First-principles data

Formula; Symmetry; Case; Functional; Result
Hf7SiO16; P1; La on Hf's site; the study of a defect (r2SCAN, against HSE06's band edges, with one trapped carrier's self-interaction removed); E_form (mid-gap Fermi level, growth conditions favoring the defect) 0.96 eV
LaYO2(O2); #8; As-on-O substitution; the study of a defect (r2SCAN, against HSE06's band edges); E_form (mid-gap Fermi level, growth conditions favoring the defect) 8.03 eV
BeCN2; #119; As interstitial; the study of a defect (r2SCAN, against HSE06's band edges); "E_form (mid-gap Fermi level, growth conditions favoring the defect) 6.18 eV; ΔEf of the interstitial (EF at mid-gap, μ of the pure element) 6.18 eV"
ZnH2C4O4; #15; Co-on-C substitution; the study of a defect (r2SCAN, against HSE06's band edges); E_form (mid-gap Fermi level, growth conditions favoring the defect) 2.06 eV
Y2Mo4O15; #14; Cr-on-Y substitution; the study of a defect (r2SCAN, against HSE06's band edges); E_form (mid-gap Fermi level, growth conditions favoring the defect) 1.40 eV
magnesium boronitride; #123; Br interstitial; the study of a defect (r2SCAN, against HSE06's band edges, with one trapped carrier's self-interaction removed); "E_form (mid-gap Fermi level, growth conditions favoring the defect) 5.04 eV; ΔEf of the interstitial (EF at mid-gap, μ of the pure element) 2.89 eV"
In7Te10; #155; H interstitial; the study of a defect (r2SCAN+rVV10, against HSE06's band edges); E_form (mid-gap Fermi level, growth conditions favoring the defect) 1.30 eV
BeGeSb2; #122; S interstitial; the study of a defect (r2SCAN+rVV10, against HSE06's band edges); "E_form (mid-gap Fermi level, growth conditions favoring the defect) 3.53 eV; ΔEf of the interstitial (EF at mid-gap, μ of the pure element) 1.05 eV"
β-gallium sesquioxide; -; Ca-on-Ga substitution; the study of a defect (r2SCAN, against HSE06's band edges, with one trapped carrier's self-interaction removed); E_form (mid-gap Fermi level, growth conditions favoring the defect) 1.88 eV
Ga7Te10; #155; Li-on-Ga substitution; the study of a defect (r2SCAN+rVV10, against HSE06's band edges); E_form (mid-gap Fermi level, growth conditions favoring the defect) 0.65 eV
Ba2Y2O5; #12; Be interstitial; the study of a defect (r2SCAN, against HSE06's band edges); "E_form (mid-gap Fermi level, growth conditions favoring the defect) -0.94 eV; ΔEf of the interstitial (EF at mid-gap, μ of the pure element) -1.78 eV"
SiSeS; #14; Ni-on-Si substitution; the study of a defect (r2SCAN+rVV10, against HSE06's band edges); E_form (mid-gap Fermi level, growth conditions favoring the defect) 1.72 eV
cubic SrTiO3; Pm-3m; interstitial Zn; the study of a defect (r2SCAN, against HSE06's band edges); "E_form (mid-gap Fermi level, growth conditions favoring the defect) 2.12 eV; ΔEf of the interstitial (EF at mid-gap, μ of the pure element) 2.12 eV"
LuTa3O9; P21/m; interstitial Cu; the study of a defect (r2SCAN, against HSE06's band edges, with one trapped carrier's self-interaction removed); "E_form (mid-gap Fermi level, growth conditions favoring the defect) 0.14 eV; ΔEf of the interstitial (EF at mid-gap, μ of the pure element) 0.14 eV"
HgCd2O3; #166; K-on-Hg substitution; the study of a defect (r2SCAN, against HSE06's band edges); "E_form (mid-gap Fermi level, growth conditions favoring the defect) 2.59 eV; ΔHf of the defect at EF = E_VBM + Eg/2 on its energetically preferred site, in its most favorable growth limit 2.59 eV"
ordered InAs0.5P0.5; #115; Na interstitial; the study of a defect (r2SCAN+rVV10, against HSE06's band edges); "E_form (mid-gap Fermi level, growth conditions favoring the defect) 0.35 eV; ΔEf of the interstitial (EF at mid-gap, μ of the pure element) -0.35 eV"
HgIn4As4Se; #160; O interstitial; the study of a defect (r2SCAN+rVV10, against HSE06's band edges); "E_form (mid-gap Fermi level, growth conditions favoring the defect) 1.75 eV; ΔEf of the interstitial (EF at mid-gap, μ of the pure element) -0.96 eV"
MgAs2; #98; Co-on-As substitution; the study of a defect (r2SCAN, against HSE06's band edges); E_form (mid-gap Fermi level, growth conditions favoring the defect) 3.10 eV
Y2Ti3O9; #62; Al-on-Ti substitution; the study of a defect (r2SCAN, against HSE06's band edges, with one trapped carrier's self-interaction removed); E_form (mid-gap Fermi level, growth conditions favoring the defect) 0.64 eV
CaAl2Br8; #12; Na-on-Ca substitution; the study of a defect (r2SCAN+rVV10, against HSE06's band edges, with one trapped carrier's self-interaction removed); "E_form (mid-gap Fermi level, growth conditions favoring the defect) 0.36 eV; ΔHf of the defect at EF = E_VBM + Eg/2 on its energetically preferred site, in its most favorable growth limit 0.36 eV"
ZnIn2SnO6; #146; Fe-on-Sn substitution; the study of a defect (r2SCAN, against HSE06's band edges); E_form (mid-gap Fermi level, growth conditions favoring the defect) 0.57 eV
ordered LiTa0.5Nb0.5O3; #146; Pb-on-Ta substitution; the study of a defect (r2SCAN, against HSE06's band edges, with one trapped carrier's self-interaction removed); E_form (mid-gap Fermi level, growth conditions favoring the defect) 1.71 eV
Bi2Al4O9; #55; Sn-on-Bi substitution; the study of a defect (r2SCAN, against HSE06's band edges); E_form (mid-gap Fermi level, growth conditions favoring the defect) 1.55 eV
silver metagermanate; #19; Al interstitial; the study of a defect (r2SCAN, against HSE06's band edges); "E_form (mid-gap Fermi level, growth conditions favoring the defect) 3.74 eV; ΔEf of the interstitial (EF at mid-gap, μ of the pure element) -4.17 eV"
platinum disulphide; #164; Co interstitial; the study of a defect (r2SCAN+rVV10, against HSE06's band edges); "E_form (mid-gap Fermi level, growth conditions favoring the defect) 1.57 eV; ΔEf of the interstitial (EF at mid-gap, μ of the pure element) 0.65 eV"
Cd2ZnTe3; #9; Bi-on-Te substitution; the study of a defect (r2SCAN+rVV10, against HSE06's band edges); "E_form (mid-gap Fermi level, growth conditions favoring the defect) 0.89 eV; ΔHf of the defect at EF = E_VBM + Eg/2 on its energetically preferred site, in its most favorable growth limit 0.83 eV"
NiAs-type baria; #194; H interstitial; the study of a defect (r2SCAN, against HSE06's band edges); E_form (mid-gap Fermi level, growth conditions favoring the defect) 0.58 eV
AgAsS; #62; Ni interstitial; the study of a defect (r2SCAN, against HSE06's band edges); "E_form (mid-gap Fermi level, growth conditions favoring the defect) 1.46 eV; ΔEf of the interstitial (EF at mid-gap, μ of the pure element) 0.62 eV"
Ti2Sn3O10; #35; Bi-on-Sn substitution; the study of a defect (r2SCAN, against HSE06's band edges); E_form (mid-gap Fermi level, growth conditions favoring the defect) 1.35 eV
uzonite (tetraarsenic pentasulfide); -; Ag interstitial; the study of a defect (r2SCAN+rVV10, against HSE06's band edges); "E_form (mid-gap Fermi level, growth conditions favoring the defect) 0.48 eV; ΔEf of the interstitial (EF at mid-gap, μ of the pure element) 0.31 eV"
Sc2GeTe4; #12; Sn-on-Sc substitution; the study of a defect (r2SCAN+rVV10, against HSE06's band edges); "E_form (mid-gap Fermi level, growth conditions favoring the defect) 0.23 eV; ΔHf of the defect at EF = E_VBM + Eg/2 on its energetically preferred site, in its most favorable growth limit 0.23 eV"
YAl2N3; #36; F interstitial; the study of a defect (r2SCAN, against HSE06's band edges); "E_form (mid-gap Fermi level, growth conditions favoring the defect) 3.40 eV; fluorine interstitial defect formation energy relative to the pure element, with the Fermi level at midgap -1.62 eV"